Simulation summary

Compound & Case & Theory & Remark & Result \\
\hline
In–N bond cleavage in In(OH)$_2$(H$_2$O)-NHIn(OH)$_2$(H$_2$O) (a cluster model of InN) by HF together with H$_3$O⁺ in aqueous solution & reactants plus 3 explicit H2O, preformed etchant complex conc. 1 M, incoming group attaches to the metal first & LC-ωPBE-D3(BJ)/SMD//B3LYP-D4 & this method missed its lab check; the change with temperature is unreliable; the metal has fewer neighbors than in many solids, so may react far more easily than its film; the metal may hold too few waters; ωB97M-V's barriers on metals are below measured ones; forms with a further bridge, which can be much lower, were left out & log10 of the pseudo-first-order Eyring rate constant per bond in s⁻¹ at 80 °C and 1 mol/L preassociated etchant 1.4 \\
Si-Si bond rupture of SiHF-Si under attack by HF (with H$_3$O⁺) in aqueous solution, on an edge of a ten-atom cage of silicon with H caps, as on a (100) face (cluster model) & 3 more waters included explicitly, 1 mol dm⁻³ etchant with its components already associated, proceeds associatively & PBE0-D3(BJ)/SMD//B3LYP-D4 & this method missed its lab check & relative Gibbs energy of the pre-reactive complex (25 °C, separated reactants as zero) 26.9 kJ mol⁻¹; Gibbs free energy of the intermediate (adduct) relative to the separated reactants at 25 °C 54.7 kJ mol⁻¹; relative Gibbs energy of TS2 at 25 °C (Si-Si bond cleavage and 2 H transfers, separated reactants = 0) 108.7 kJ mol⁻¹; G(product complex) − G(separated reactants) at 25 °C -40.5 kJ mol⁻¹ \\